amorphous SiO2 with 4.1 OH groups/nm², intact adsorbed Si(OEt)4, adsorbed at an areal density of 0.69/nm² | r²SCAN on r²SCAN+rVV10 geometries (remark: one small patch, and a learned potential made the glass; the surface is metastable, as it has a lower form) | adsorption-induced vacuum level shift ΔE_vac (relative to the surface without adsorbate) -0.52 eV